Task: estimate the HSEsol result for neutral Sc_Ba (site 1 of 2) in Ba₃O₉Sc₂Ta in P-3m1, trigonal (30 atoms per supercell).
Answer: density of states within about 0.4 eV of the Fermi level 0.334 states/eV per atom

Q: What does r2SCAN-L give for Au_Pd (3-fold site) in As₃Pd₄Sr₂ in I-4m2, tetragonal (1 in every 20 substituted)?
A: The density of states within about 0.4 eV of the Fermi level is 0.400 states/eV per atom.

Task: estimate the rev-vdW-DF2 result for Bi₂GaHf₄Zr₂ in Amm2, orthorhombic.
Answer: density of states within about 0.4 eV of the Fermi level 0.413 states/eV per atom

Q: What does DFT-r2SCAN give for a neutral Rh-on-Ni antisite in HfIrRhNi in Pmmm (32-atom cell)?
A: The density of states within about 0.4 eV of the Fermi level is 0.779 states/eV per atom.

Task: estimate the DFT-r2SCAN result for Au3Ag2In3 in P63/mcm.
Answer: density of states within about 0.4 eV of the Fermi level 0.269 states/eV per atom

Q: What does SCAN+rVV10 give for ordered Hf₀.₅Ti₀.₅VGe in I4mm, tetragonal?
A: The density of states within about 0.4 eV of the Fermi level is 0.564 states/eV per atom.

Q: What does HSEsol give for neutral Nb_Ge in Ge₃Nb₂Ti₃ in P6₃/mcm, hexagonal (32 atoms per supercell)?
A: The density of states within about 0.4 eV of the Fermi level is 0.508 states/eV per atom.

Q: What does DFT-PBEsol give for ordered W₀.₂₅Mo₀.₇₅ in P2/m, monoclinic?
A: The density of states within about 0.4 eV of the Fermi level is 0.625 states/eV per atom.

Task: estimate the r2SCAN+D3(BJ)-ATM result for Sc4PdZnAl2 in R-3m.
Answer: density of states within about 0.4 eV of the Fermi level 0.587 states/eV per atom

Task: estimate the DFT-PBEsol result for Cu_Au in AuLaSi₃Y in Fmmm, orthorhombic (1 in every 4 substituted).
Answer: density of states within about 0.4 eV of the Fermi level 0.350 states/eV per atom

Task: estimate the WC result for Ga_Ge (9-fold site) in ordered Ta₅Ge₂.₅Si₀.₅ in I422, tetragonal (doped with 20% gallium).
Answer: density of states within about 0.4 eV of the Fermi level 0.322 states/eV per atom

Q: What does DFT-PBEsol give for InRuSiZr₆ in P-6, hexagonal?
A: The density of states within about 0.4 eV of the Fermi level is 1.049 states/eV per atom, the shear modulus (Hill average) is 48.93 GPa, the Young's modulus (Hill average) is 129.1 GPa, the highest zone-centre vibration of the computed cell is 305.4 cm⁻¹, the energy of mixing from Zr6RuSi2 and Zr6RuIn2 in the P-62m structure is -9.434 meV/atom and the Poisson's ratio (Hill average) is 0.319.

Task: estimate the WC result for Hf substituting for Ir in fcc Ir in Fm-3m (1 in 27).
Answer: density of states within about 0.4 eV of the Fermi level 0.909 states/eV per atom

Q: What does DFT-HSE06 give for Au substituting for Pt (next to 6 Te) in mitrofanovite Pt3Te4 in R-3m (1 in 12)?
A: The density of states within about 0.4 eV of the Fermi level is 0.299 states/eV per atom.

Q: What does optB88-vdW give for Cu_Ni (site 3 of 4) in NiRu in P3m1, trigonal (doped with 25% copper)?
A: The density of states within about 0.4 eV of the Fermi level is 1.181 states/eV per atom.

Task: estimate the HSE12s result for Au5Ag3In6Sn2 in Pmm2.
Answer: density of states within about 0.4 eV of the Fermi level 0.284 states/eV per atom

Q: What does DFT-HSE06 give for Al₃GaLa₃ in P-1, triclinic (remark: doubtful: the cells may differ in a second way, such as a distortion that only some of them made, so their differences needn't come from the stated change)?
A: The density of states within about 0.4 eV of the Fermi level is 0.482 states/eV per atom.

Q: What does DFT-HSE06 give for neutral v_Au in L21 Au₂InZr (32 atoms per supercell)?
A: The density of states within about 0.4 eV of the Fermi level is 0.267 states/eV per atom.

Task: estimate the DFT-PBEsol result for Se_S in NaCl-type yttrium monosulfide (doped with 25% selenium).
Answer: density of states within about 0.4 eV of the Fermi level 0.431 states/eV per atom

Task: estimate the DFT-r2SCAN result for Ca_Mg (next to 1 Mg, 9 Ni, 3 Rh and 3 Y) in Mg₃Ni₇RhY in Cm, monoclinic (1 in every 9 substituted).
Answer: density of states within about 0.4 eV of the Fermi level 0.881 states/eV per atom

Task: estimate the DFT-r2SCAN result for ZrCu9Zn2 in C2/m.
Answer: density of states within about 0.4 eV of the Fermi level 0.465 states/eV per atom

Task: estimate the r2SCAN+SOC result for Pd substituting for Al in A15 Mo3Al in Pm-3n (1 in 8).
Answer: density of states within about 0.4 eV of the Fermi level 0.486 states/eV per atom

Q: What does DFT-PBEsol give for Cd_Al (next to 8 Al, 2 Sc and 2 Ti) in Al₆ScTi in P4/mmm, tetragonal (1 in every 24 substituted)?
A: The density of states within about 0.4 eV of the Fermi level is 0.401 states/eV per atom.

Q: What does r2SCAN+SOC give for Sc2ZnAl3 in R-3m?
A: The density of states within about 0.4 eV of the Fermi level is 0.628 states/eV per atom.